First-principles data

| formula | symmetry | system | functional | DOS near EF (about ±0.4 eV) [states/eV per atom] |
|---|---|---|---|---|
| Mg3ZnN | Pm-3m, #221 | - | LDA | 0.301 |
| WRh3 | P63/mmc, #194 | Pd-on-W substitution, 1 in every 6 substituted | GGA-PBEsol | 0.894 |